Computed values

Formula; Space group; Case; Method; Remark; Result
beta-Si3N4; -; carbon substituting for silicon, charge +1, spin 1/2, about Cs symmetry, nucleus: C with 3 N at 1.37 to 1.40 Å, part of the defect, 2.51 Å from the atom with the most spin; DD-PBE0 on HSE06 geometries; -; "carbon-13 contact hyperfine coupling 0.30 MHz; b(¹³C) (where A∥ = a + 2b) 0.84 MHz; atomic spin population (Voronoi partitioning) -0.001 electrons"
PtAl2 intermetallic; Fm-3m; fluorine interstitial migration, F2 pressure of 1 bar, dilute limit assumed, compound phases excluded; r2SCAN + harmonic transition-state theory; "not checked against measurements; a lower, broken-up form of the interstitial isn't counted; one hop wasn't confirmed by a DFT saddle, so a barrier may be higher; in at least one functional the barrier is too small to resolve; beyond the dilute limit, so only a formal value"; "log10 permeability in atoms/(m·s) at 100 °C 38.4; log10 permeability in atoms/(m·s) at 400 °C 29.4; log10 permeability in atoms/(m·s) at 800 °C 25.3"
cyclo[CH2CH2CH2CH2CHCH]* on Mo(321); -; -; detailed balance with unit sticking on RPBE//rev-vdW-DF2; the same calculation in rev-vdW-DF2 missed its lab check on binding energies; "log10 of the thermal desorption rate constant k_des in s⁻¹ at 200 °C 10.5; log10 of the thermal desorption rate constant k_des in s⁻¹ at 300 °C 11.7; log10 of the thermal desorption rate constant k_des in s⁻¹ at 400 °C 12.5"
monoclinic HfO2; P2_1/c; interstitial gold atom, charge 0, spin 1/2, about C1 symmetry, nucleus: Au with 3 O at 2.17 to 2.35 Å and 4 Hf at 2.59 to 2.81 Å, part of the defect and with the most spin; PBEsol on HSE06 geometries; this charge is never the stable one; atomic spin population (Voronoi partitioning) 0.269 electrons